rVV10 predicts that a freestanding sheet of Mo1 S10 Sn4 (C2/m) (1L) has a density of states within about 0.2 eV of the Fermi level of 0.275 states/eV per atom, a spin polarisation near the Fermi level of 27.48 % and a largest spin moment on one atom of 0.548 μB.
GGA-PBEsol gives a Si substitutional on As (site 2 of 3) in As5 Ga6 Sb1 (Pmm2) (1 out of 20) a calculated gap between filled and empty levels of 0.000 eV.
r2SCAN meta-GGA gives a (100)-oriented Ag1 In1 Sn3 surface (C2/m) (d_slab = 9.2 Å) a work function of 4.00 eV.
r2SCAN meta-GGA predicts that a neutral Ga vacancy defect (site 3 of 3) in ordered Ga0.375Al0.625Sb (R3m) (supercell of 48 atoms) has a mean outward shift of the defect site's first shell of neighbours of -0.250 Å and a largest shift of a host atom of 0.263 Å.
HSE06 hybrid DFT predicts that a B substitutional on C in C2 O1 Ti6 (P42/mnm) (25% B doping) has a density of states within about 0.4 eV of the Fermi level of 0.405 states/eV per atom.
GGA-PBEsol predicts that Ag2Al6As3PTe4 (Fmm2) has a formation energy of -0.35 eV/atom.
MS1 predicts that Bi1 Pd5 Zn1 (P4/mmm) has a density of states within about 0.4 eV of the Fermi level of 0.559 states/eV per atom.
In the lab, Cu2HgSnTe4 (I-42m) shows a = 6.162 Å (tetragonal). r2SCAN meta-GGA predicts that stannite-type Cu2HgSnTe4 (remark: doubtful: the k-mesh, or the interpolation on it, may be too coarse) has a lattice constant a of 6.292 Å and a lattice constant c of 12.29 Å.